{"compound": "amorphous InGaZnO4", "system": "O atom (neighbours Ga at 2.03 Å (which has 5 O), In at 2.04 Å (4 O), In at 2.22 Å (6 O); 2.34 Å from the defect) at an O vacancy (charge +2; the missing O was bonded to 2 In and 1 Ga; nearest metals In at 2.3 Å, In at 2.5 Å, Ga at 3.0 Å, In at 3.2 Å and Ga at 3.4 Å)", "method": "r²SCAN with a full core hole", "remark": "such values missed their lab check; a learned potential made the glass", "shift of the onset of the O K-edge absorption (relative to the same atom without the defect) [eV]": -0.93, "shift of the centroid of the O K-edge absorption (relative to the same atom without the defect) [eV]": -0.58}